Simulation summary

When Cl on S's site in free-standing monolayer 1T-HfS2 is calculated with HSE (remark: depends on the cell's size; a lower bound, as the guest's own compounds aren't counted; not checked against measurements), the defect formation energy in the neutral charge state, Hf-rich limit, Cl2 gas as the Cl reservoir is -2.48 eV and the defect formation energy in the neutral charge state, S-rich limit, Cl2 gas as the Cl reservoir is 0.18 eV. When cubic Laves phase TaBe2 (r2SCAN structure) is calculated with r2SCAN + SOC + Boltzmann transport with a constant mean free path (remark: not checked against measurements), the transverse orbital magnetoresistance Δρ/ρ at Bλ = 100 T nm (averaged over three axes) is 0.82 %, the transverse orbital magnetoresistance Δρ/ρ at Bλ = 1000 T nm (averaged over three axes) is 37 %, the longitudinal orbital MR ratio [ρ(B) − ρ(0)]/ρ(0) at Bℓ = 100 T nm, three-axis mean is 0.41 % and the longitudinal orbital MR ratio [ρ(B) − ρ(0)]/ρ(0) at Bℓ = 1000 T nm, three-axis mean is 13 %. We ran HSE06 on r2SCAN geometries on 3C-SiC (F-43m) with As on 1.56% of the Si sites (7.6×10²⁰ cm⁻³) (periodic array of neutral dopants, at the undoped r2SCAN lattice, no spin-orbit coupling) (remark: this method missed its lab check) and found that its computed doped-minus-undoped band gap difference using the host-like band edges is -0.037 eV. When randomly distributed H interstitials in RhAl (Pm-3m) (6.1 per 100 lattice sites) is calculated with r2SCAN on PBEsol geometries, the N(E_F) is 0.34 states/(eV atom). We ran optB88-vdW//rev-vdW-DF2 on SiF3CH3/W(110) (remark: the same calculation in rev-vdW-DF2 missed its lab check on binding energies) and found that its G_ads (harmonic), 10 Pa, 200 °C is 0.74 eV, its G_ads (harmonic), 10 Pa, 300 °C is 0.96 eV and its G_ads (harmonic), 10 Pa, 400 °C is 1.18 eV. We ran r2SCAN+rVV10 on a Si atom (in C3H9Si; bonded to 3 C, and to O of the surface) of reacted SiMe3(NHSiMe3) (split into C3H9Si (on O) and C3H10NSi (on Hf)) on bare monoclinic HfO2(-111) (coverage 0.76 per nm²) (remark: other products may be lower) and found that its minimum bond distance r_min(Si–C) is 1.85 Å, its largest bond length d(Si–C) is 1.87 Å, its Si–O(surf) bond length is 1.66 Å and its height above the topmost non-hydrogen atom of the adsorbate-free surface is 1.7 Å. When an O atom (bonded to 3 Ga at 1.80 to 2.02 Å) in amorphous Ga2O3 (defect-free, quenched sample 1) is calculated with HSE06 on r2SCAN geometries (remark: such values missed their lab check; a learned potential made the glass; the sign means little, as η is near 1), the ¹⁷O C_Q is 5.44 MHz. We ran r2SCAN molecular dynamics on one impact of a neutral 14.3 eV Xe atom on bare Pt(111) (incident at 45° from the normal, on a line that passes 1.09 Å from Pt at the top and 1.00 Å from Pt at the top, slab at 0 K, depths below the host's highest atom, negative above it) (remark: one trajectory, not a mean) and found that its E_kin,slab(t = 1.3 fs) is 0.00 eV, its E_kin,slab(t = 16.5 fs) is 0.00 eV, its E_kin,slab(t = 30.6 fs) is 0.00 eV, its E_kin,slab(t = 44.8 fs) is 0.00 eV, its E_kin,slab(t = 59 fs) is 0.01 eV and its E_kin,slab(t = 73.7 fs) is 0.09 eV. We ran r²SCAN on an O atom (bonded to 1 In, 2 Ga and 1 Zn; 2.82 Å from the defect) at an O vacancy (charge +2; the missing O was bonded to 2 In, 1 Ga and 1 Zn; nearest metals In at 2.3 Å, Zn at 2.4 Å, In at 2.4 Å, Ga at 2.7 Å and Zn at 3.2 Å) in amorphous InGaZnO4 quenched at 3 K/ps (remark: such values missed their lab check; a learned potential made the glass) and found that its ¹⁷O C_Q is -3.55 MHz and its asymmetry parameter η of the electric field gradient tensor is 0.55. When H atom loss from the rearranged gas-phase NbH4⁺ ion to give NbH3⁺ is calculated with ωB97M-V//ωB97X-D3(BJ) (remark: not checked against measurements), the dissociation energy (T = 0 K) is 3.04 eV. When the reaction Ti(C6H6)2(g) + 2 SiH2Cl2(g) → TiSi2(s) + 2 C6H6(g) + 4 HCl(g) is calculated with ωB97M(2) with measured sublimation enthalpies and rev-vdW-DF2's formation energy of the solid (remark: the same calculation in ωB97M-V missed its lab check), the ΔH_298K for the reaction is 1.05 eV. When the reaction C2H5O* → C2H4 + OH* at a full inhibitor layer of ethanol (bound by EtOH + OH* → C2H5O* + H2O; 3.4 per nm²) on amorphous MoO3 with 4.1 OH per nm² (a model of molybdenum's native oxide) (1.46 nm² cell) is calculated with transition-state theory on HSE06-D3(BJ)//r2SCAN+rVV10 (remark: r2SCAN+rVV10 missed its lab check on layers' densities and losses; from a constrained structure, not a true saddle; one patch of a glass that a learned potential made; the loss may only thin the layer; with estimated vibrations), the log10 of the net rate per site in s⁻¹ at 150 °C, ignoring competing reactions is -5.8, the log10 of the net rate per site in s⁻¹ at 250 °C, ignoring competing reactions is -2.1, the log10 of the net rate per site in s⁻¹ at 350 °C, ignoring competing reactions is 0.4 and the log10 of the net rate per site in s⁻¹ at 450 °C, ignoring competing reactions is 2.2. When the gas-phase reaction MnI(CO)5 → MnI(CO)4 + CO is calculated with r2SCAN-D4//PBE0-D3(BJ) (remark: this method missed its lab check), the BDE_298 is 139.6 kJ/mol. We ran r²SCAN on an O atom (of a hydroxyl; neighbours Zn at 2.01 Å (which has 6 O), In at 2.18 Å (5 O), In at 2.36 Å (6 O); H at 0.967 Å; 0.97 Å from the defect) at interstitial H (charge +1; as a hydroxyl; nearest metals Zn at 2.4 Å, In at 2.5 Å, Ga at 2.6 Å, Ga at 2.9 Å and In at 2.9 Å) in amorphous indium gallium zinc oxide with an atomic ratio of In:Ga:Zn = 3:1:2 (remark: such values missed their lab check; a learned potential made the glass; includes a lasting rearrangement of the glass) and found that its ¹⁷O C_Q is -6.36 MHz and its asymmetry parameter η of the electric field gradient tensor is 0.68. We ran CCSD(T)//ωB97X-D3(BJ) on the gas-phase dissociative ionization e⁻ + MoF3 → MoF2⁺ + F + 2 e⁻ (remark: not checked against measurements) and found that its thermochemical onset at 0 K is 14.26 eV. When the first intermediate in the aqueous cleavage of the Si-O bond of Si(OH)-O at a corner of the prism Si6O9, on the edge between its two triangles, whose other corners bear H (a cluster model of SiO2) by water (3 further explicit waters, in pure water, associative path; at this point: adduct) is calculated with B3LYP-D4/C-PCM, the distance between the central Si and the leaving O is 1.666 Å. We ran HSE06 on r2SCAN+rVV10 geometries on a vacuum-separated ZrO2 (011) slab containing 6 cation layers and constructed from the monoclinic structure (space group P21/c) (bare) (remark: this method missed its lab check; the k-mesh can miss a band edge) and found that its E_vac − E_VBM(bulk) averaged over both surfaces is 6.92 eV. We ran GGA-PBEsol on wurtzite-structure GaN containing 16.7 at.% zinc and 16.7 at.% silicon relative to total cations ((0001) film at 0% biaxial strain, one quasi-random Ga32Zn8Si8N48 cell) (remark: not checked against measurements) and found that its lattice constant a is 3.153 Å and its lattice constant c is 5.138 Å. When the reaction MoO2Cl2 → MoO2Cl* + Cl* at a full inhibitor layer of trimethoxy(phenyl)silane (bound by SiPh(OMe)3 → SiC8H11O2* + CH3O*; 1.1 per nm²), less one molecule per cell, on bare (100) face of TiN (1.78 nm² cell) is calculated with optB88-vdW//r2SCAN+rVV10 (remark: not checked against measurements), the E_TS − E(separated reactants) is -4.02 eV, the barrier height measured from the adsorbed state is 0.62 eV, the increase in TS energy caused by the inhibitor, relative to the uninhibited surface, each at its best site is -0.53 eV and the energy of the adsorbed products relative to the separated reactants is -4.36 eV. We ran TASK on MAX-phase Ti2AlN (remark: not checked against measurements) and found that its Fermi surface area (both spin channels included) is 22.5 Å⁻², its average Fermi velocity is 4.66 ×10⁵ m/s and its N(E_F) is 0.427 states/(eV atom). We ran HISS on the Ge_{N} defect in wurtzite AlN (net spin 3 μB at charge +2 and 2 μB at charge +1) (remark: such values missed their lab check) and found that its E_em for electron capture at q = +2 (vertical, if radiative) is 3.62 eV, its vertical optical ionization energy, electron to the conduction band, initial charge state +1 is 5.23 eV, its vertical emission energy for radiative capture of a hole by the defect in charge state +1 is 1.39 eV and its vertical photoionisation energy for hole release from charge state +2 is 3.00 eV. We ran GGA-PBEsol on the band of the Si-O stretch of OH bonded to Si (mixed with the motion of the slab's own bonds; the lower in wavenumber of 2 such; one mode per cell) at the reacting site before the step O-Hf(C5H5)(NMe2)2* → O-HfH(C5H5)(NMe2)* + MeN=CH2 (earlier: HfCp(NMe2)3 binds at O-H and loses NMe2 as HNMe2) on α-cristobalite SiO2(101) with 4.9 single silanols per nm² (1.6 nm² cell) and found that its average length of the bonds undergoing the stretching vibration is 1.642 Å. When gaseous Ga(OiPr) (name: isopropoxogallium) is calculated with ωB97X-D3(BJ), the gallium–oxygen distance is 1.798 Å. We ran r2SCAN+rVV10//rev-vdW-DF2 on I loss from SiI2N(C(CH3)(NCH(CH3)2))(CH(CH3)2)* to give SiIN(C(CH3)(NCH(CH3)2))(CH(CH3)2)* + I* on NiSi(111) (Ni/Si-terminated) (remark: not checked against measurements; the surface itself rearranges) and found that its reaction energy relative to isolated adsorbed species, without coadsorbate interactions is -0.94 eV.